Simulation summary

- Al3Sn (P6_3/mmc, no. 194): PET-OMAD-S (machine-learned potential) lowest q = 0 optical phonon frequency ν_opt (minus sign if imaginary) 53.26 cm⁻¹
- CuC6 (P6/mmm, no. 191), on the lattice of AuC6: GFN1-xTB (tight binding) (remark: doubtful: it relaxed to a cell whose proportions differ from the given one's by over 8%) density of states within about 0.2 eV of the Fermi energy 0.150 states/eV per atom
- BiNbC2 (P6_3mc, no. 186): r2SCAN+D3(BJ) volume per atom 19.1 Å^3/atom
- W3Ge2Si4 (Cm, no. 8), +2.25% biaxial strain in the (100) plane: LDA (remark: doubtful) density of states within about 0.2 eV of the Fermi energy 0.147 states/eV per atom